First-principles data

1. Ag3Sn (space group No. 25): DFT (r2SCAN) interband part of Im ε(ω) at a photon energy of 0.5 eV 54, interband part of Im ε(ω) at a photon energy of 0.75 eV 56, interband part of Im ε(ω) at a photon energy of 1 eV 43, interband part of Im ε(ω) at a photon energy of 1.25 eV 22, interband part of Im ε(ω) at a photon energy of 1.5 eV 16, interband part of Im ε(ω) at a photon energy of 2 eV 17